According to r²SCAN+rVV10, a (010)-oriented K2SnTe2 surface in #36 has an ionization potential of 3.96 eV.
At the r²SCAN+U level, a (112)-oriented triclinic perovskite BiNiO3 surface shows an ionization potential of 6.25 eV.
According to r²SCAN+rVV10, a (0001)-oriented SrBi2O6 surface in #162 has an ionization potential of 5.61 eV.
According to r²SCAN+rVV10, the (130) surface of BaYCuTe3 in Cmcm has an ionization potential of 4.25 eV.
At the r2SCAN level, a (01-12)-oriented CdSnF6 surface in #148 shows an ionization potential of 10.14 eV.
According to r2SCAN, a (010)-oriented YIn3N4 surface in #8 has an ionization potential of 4.62 eV.
According to r2SCAN, a (11-20)-oriented MgCdTe2 surface in #160 has an ionization potential of 5.79 eV.
According to r2SCAN, a (001)-oriented BiAuO2 surface in #11 has an ionization potential of 4.94 eV.
At the r2SCAN level, a (110)-oriented Tl2CdSnTe4 surface in #121 shows an ionization potential of 4.65 eV.
At the r²SCAN+rVV10 level, a (100)-oriented SrBi2O4 surface in #12 shows an ionization potential of 4.81 eV.
At the r²SCAN+rVV10 level, a (101)-oriented Ag2Ga2Te3S surface in #5 shows an ionization potential of 5.34 eV.
At the r2SCAN level, the (101) surface of Ba3Y2O6 in I4/mmm shows an ionization potential of 4.15 eV.
At the r²SCAN+rVV10 level, a (001)-oriented K2Pd3S4 surface in #70 shows an ionization potential of 4.01 eV.
At the r2SCAN level, a (110)-oriented Tl2CdGeS4 surface in #121 shows an ionization potential of 4.98 eV.
At the r²SCAN+rVV10 level, a (111)-oriented fluorite-type SrCl2 surface in #225 shows an ionization potential of 7.58 eV.
At the r²SCAN+rVV10 level, a (110)-oriented chalcopyrite CuInTe2 surface shows an ionization potential of 4.83 eV.